| formula | space group | case | functional | remark | result |
|---|---|---|---|---|---|
| CHCO on Cu(111) | - | - | rev-vdW-DF2 | this method missed its lab check | formation energy referenced to gas-phase CH4, H2O and H2 3.58 eV |
| α-quartz silica | P3221, #154 | vanadium diffusing interstitially, path: the lowest for long-range travel along one line, charge +2 | DFT (PBEsol) | the supercell may bias an open shell's anisotropy; not checked against measurements | ∂E_m/∂ε_biax in the (001) plane, tensile strain positive 0 meV/%; (∂E_m/∂ε)_min over orientations, uniaxial stress along [100], tension positive -27 meV/%; maximum strain derivative of the migration barrier over orientations, uniaxial stress along [100] (tensile strain positive) 13 meV/% |
| F-transfer step from adsorbed SiH2F2 to the W(110) surface, SiH2F2* → SiH2F* + F* | - | - | RPBE//rev-vdW-DF2 | not checked against measurements | reaction energy at infinite separation of the adsorbed species 0.24 eV |
| gas-phase dissociative electron attachment e⁻ + GeCl3(NEtMe) → GeCl2(NEtMe) + Cl⁻ | - | - | r2SCAN-D4//ωB97X-D3(BJ) | not checked against measurements | 0 K thermochemical threshold energy 0.05 eV |
| the gas-phase ligand exchange RhF6 + Si2H6 → RhHF5 + SiH3SiH2F | - | - | CCSD(T)//ωB97X-D3(BJ) | not checked against measurements; a large T1 diagnostic; a species has a lower, rearranged form | enthalpy of reaction at 298 K -162.5 kJ mol⁻¹ |
| electron-impact cracking of SiF3(NiPr2) gas to SiF2(NiPr2)⁺ + F + 2e⁻ | - | - | r2SCAN-D4//ωB97X-D3(BJ) | not checked against measurements | 0 K thermochemical threshold energy 13.62 eV |
| bare MgO(100) | - | Hf atom (bonded to 4 Cl, and to O of the surface) of intact adsorbed HfCl4, coverage 0.71 per nm² | r2SCAN on r2SCAN+rVV10 geometries | a bond of the surface opens; less sure, as electrons probably drifted into a level that the hole pulls down | final-state Bader charge of Hf, including the core-hole charge 2.41 e; gain in QTAIM electron population of the adsorbate due to the core hole (exaggerates the charge transfer) 0.32 |
| gallium arsenide | F-43m, #216 | in tension along [110], other stresses relaxed | HSE06 on r2SCAN geometries | the same calculation in r2SCAN missed its lab check; a rough estimate, from a coarse k-mesh | ideal strength in tension, estimated at the strain where the r2SCAN stress peaks 14.1 GPa |
| diamond cubic Si | Fd-3m | interstitial Sc, charge +2, spin 1/2, about C3v symmetry, nucleus: Si with 4 Si at 2.36 Å, 4.53 Å from the atom with the most spin, mean of 3 alike | r2SCAN on HSE06 geometries | the isotropic part lacks core polarization | isotropic hyperfine interaction with the ²⁹Si nucleus -20.2 MHz; axial component b of the ²⁹Si hyperfine tensor (A∥ = a + 2b) -0.39 MHz |
| tetragonal P42/nmc ZrO2 with Ge substituting 6.25% of the cations | - | clamped to the polar phase's (111) plane at +1% biaxial strain, in its own lowest orientation, one quasi-random Zr30Ge2O64 cell | DFT (LDA) | the same calculation in r2SCAN+rVV10 missed its lab check | ε_r^S (static, mean) 36.4; clamped static out-of-plane κ for a fourfold axis about 55° to the film normal 31.5; smallest principal value of ε_r^S (static) 21.0; intermediate principal static dielectric constant at constant strain 39.3; largest principal static ε_r at constant strain 48.9 |
| monoclinic HfO2(-111) after chlorination, carrying 2.3 terminal Cl/nm² and 6.9 bridging Cl/nm² | - | etch step *HfCl2 + *O + HF(g) + H2O(g) → *HfCl2-F + *O-H + H2O(g) (HF splitting its H-F bond over HfCl2 and O, with H2O as the proton's relay), at a site where one Hf atom starts bonded to O at 1.98, O at 2.03, O at 2.06, O at 2.17, O at 2.31, Cl at 2.42, Cl at 2.73 Å, 1.31 nm² cell | r2SCAN+rVV10 | not checked against measurements; a better way to the gas may need less; includes the strain of a crowded layer | E_des of the gaseous product 0.74 eV |
| aluminum–krypton neutral-atom pair in isolation | - | lowest electronic state found, positive if the Kr end is positive | scalar-relativistic r2SCAN | - | dipole moment function μ(R) at R = 1.8 Å 5.15 D; dipole moment function μ(R) at R = 2 Å 4.56 D; dipole moment function μ(R) at R = 2.2 Å 3.83 D; dipole moment function μ(R) at R = 2.4 Å 3.07 D; dipole moment function μ(R) at R = 2.6 Å 2.37 D; dipole moment function μ(R) at R = 2.8 Å 1.76 D |